DFT results

Mg3LaY2Ir3 [Amm2] was studied in r2SCAN+SOC, where its calculated energy band gap equals 0.00 eV. Within GAM, Pb8Cd2TeS3Se6 [Pm] is found to have an electron band mass of 0.25 m_0. A v_Fe^{0} center in InCuFe2Se4 [I-42m, tetragonal] (periodic cell with 32 atoms) was studied in r2SCAN+rVV10, where its calculated highest occupied to lowest unoccupied eigenvalue gap equals 0.000 eV. A Li_Ge center in A15 Nb3Ge [Pm-3n, cubic] (25% Li substitution) was studied in revTPSS (remark: doubtful: the average over energy may be far from the value at the Fermi level itself, and can even change the other way), where its mean density of states in a window of roughly ±0.4 eV centred on EF equals 1.156 states/eV per atom. Fe7Ga3(110) surface [C2/m, monoclinic] (10.5 Å thick layer) was studied in r2SCAN+rVV10 (remark: doubtful: it includes the strain energy of another functional's geometry), where its surface energy γ equals 2.48 J/m2. Within GGA-PBEsol, Ra2Bi3SbO12 [C2] (remark: doubtful: the cell isn't fully relaxed) is found to have an electron band mass of 0.40 m_0. Within r²SCAN, a v_Ga^{0} center (site 5 of 6) in InGa6Sb7 [P1, triclinic] (28-atom supercell, referenced to the pure elements) is found to have a formation energy of 2.47 eV. SrMg5Sn2O [Cm, monoclinic] was studied in GGA-PBEsol, where its average nearest-neighbor distance for strontium atoms equals 2.561 Å and its average nearest-neighbor distance for magnesium atoms equals 2.165 Å. The (110) surface of MoIr3Al2 [P4/mmm] (12.2 Å film) was studied in GGA-PBEsol, where its surface energy γ equals 2.74 J/m2. Within HSE, the (001) surface of GeSi3 [Pmmn] (10.9 Å film, hydrogen-capped) is found to have a calculated smallest direct gap of 1.775 eV. Sr8Cu7Pd [Amm2, orthorhombic] (dopants close together) was studied in CHGNet 0.3.0 (machine-learned potential), where its pair interaction energy (negative = attractive) equals 0.066 eV. The (10-11) surface of Ta7Rh6 [R-3m] (4.4 Å film) was studied in HSE (remark: doubtful: it includes the strain energy of another functional's geometry), where its surface energy γ equals 2.81 J/m2.